Calculated properties

Compound  Symmetry  System  Method  Remark  Result
ZrCrCN(11-20) slab  R3m, #160  d_slab = 9.4 Å  DFT-r2SCAN  not the ground state; doubtful: the cells may be in different spin or electronic states, so their differences needn't come from the stated change  magnetization M 0.13 μB per atom
Tl2PtCl5Br  I4mm  -  MACE-MPA-0 (machine-learned potential)  -  volume 30.2 Å³/atom
AlIn3Sc2N6  P2/m, #10  O dopant on a N site (next to 2 Al, 3 In and 1 Sc), substitution level 1/12  DFT-r2SCAN  -  a 5.568 Å; lattice parameter b 3.208 Å; c-axis lattice parameter 7.873 Å; ⟨d⟩ from the doped site to its 6 NNs 2.318 Å; per-atom volume change ΔV/V0 1.258 %
MgNbOsGa  F-43m  Sc substituting for Mg, 1 in 8  optB88-vdW  doubtful  total spin moment per cell 0.397 Bohr magnetons; largest single-site spin moment (m_max) 0.103 Bohr magnetons